DFT results

[DFT (r2SCAN)] CaRu2GeN in #63, neutral nitrogen monovacancy: total magnetic moment difference (cell with one vacancy minus perfect cell) = 0.00 μB
[DFT (r2SCAN)] Fe11Si5 (211) in #221: surface energy γ = 2.1 J/m²